SnSi5C6 (P3m1) (at 4.5 GPa) was studied in PW91, where its hole effective mass mh* harmonically averaged over directions equals 0.623 m₀.

When Si (phase not stated) is measured, the hole mass is 0.16 m_e (smallest effective mass). Within r2SCAN+rVV10, open-framework Si (Si24) is found to have a hole effective mass mh* harmonically averaged over directions of 0.295 m₀.